Computed values

| crystal | system | method | remark | C_Q(⁶⁷Zn) [MHz] |
|---|---|---|---|---|
| low-density amorphous InGaZnO4 (5.24 g/cm³) | Zn atom (bonded to 4 O at 1.88 to 2.10 Å), quenched structure 8, no defects | HSE06 on r2SCAN geometries | such values missed their lab check; a learned potential made the glass | 27.2 |